First-principles data

According to DD-PBE0 on HSE06 geometries, the complex formed by a missing Zn atom and Zn-site Ag in ZnO (charge -2, spin 1/2, about Cs symmetry, nucleus: O with 3 Zn at 1.93 to 1.94 Å and 1 Ag at 2.39 Å, 2.39 Å from the atom with the most spin, mean of 2 alike) has an isotropic ¹⁷O hyperfine coupling a of -29.0 MHz, an axial ¹⁷O hyperfine coupling b (A∥ = a + 2b) of -11.9 MHz, a quadrupole coupling eQVzz/h of ¹⁷O of 1.28 MHz and a net spin on the atom (in its Voronoi cell) of 0.068 electrons.
According to HSE06 hybrid DFT, the complex formed by Mg-site Sc and Mg-site Sc in MgO (charge 0, spin 1, about D2h symmetry, nucleus: O with 6 Mg at 2.08 to 2.11 Å, 4.7 Å from the atom with the most spin, mean of 2 alike) has an isotropic ¹⁷O hyperfine coupling a of -1.01 MHz, an axial ¹⁷O hyperfine coupling b (A∥ = a + 2b) of -0.13 MHz, a quadrupole coupling eQVzz/h of ¹⁷O of 0.57 MHz, a field-gradient asymmetry η of 0.10 and a net spin on the atom (in its Voronoi cell) of 0.001 electrons.